Simulation summary

At5CoGd4 (P-1, #2) was studied in r2SCAN+rVV10, where its number of electrons in occupied 6p states per At atom equals 5.2 and its occupied At 6p band center relative to the Fermi level equals -4.08 eV.